Computed values

Formula; Space group; System; Functional; Remark; Result
CuAu-ordered Ga₂PAs; -; Pᵢ⁰ center, simulation box of 32 atoms; LDA; -; maximum change in position of a host atom 1.087 Å
cinnabar CdTe; P3121; P substituting for Te, 1 in 12; PBEsol; doubtful; energy of substitution 1.15 eV
Fe2AlB2; Cmmm; neutral Fe-on-Al antisite, 25-atom cell; rSCAN; -; "density of states within about 0.4 eV of the Fermi energy 0.257 states/eV per atom; spin polarization near the Fermi level -2.65 %; net spin magnetic moment per cell 19.6 μB; largest single-site spin moment (m_max) 2.960 μB"
NaAgO; F-43m; (110) surface, 4.0 Å film; PBE+D3(BJ); doubtful: it includes the strain energy of another functional's geometry; surface energy per unit area 0.60 J m-2
beryllium zinc cadmium oxide Be₂ZnCdO₄; Pm; -; PBEsol; -; V/N 9.8 Å³/atom
aluminum vanadium carbide AlVC₂; R3m; (112̄0)-oriented surface, 6.5 Å thick; LDA; -; E_vac − E_CBM 4.16 eV
In₃P₂Sb; I4̄m2; (100)-oriented surface, 6.5 Å thick; PBE; doubtful: the gap is so narrow that the bands may be crossed or inverted; theoretical energy gap 0.09 eV
scandium indium nitride Sc₂InN₃; P3̄m1; Al_In center, 1 in every 6 substituted; PBE; -; "cell parameter a 3.226 Å; lattice constant c 15.70 Å; avg. dopant–NN distance (6 neighbors) 2.159 Å; relative change in mean atomic volume -1.980 %"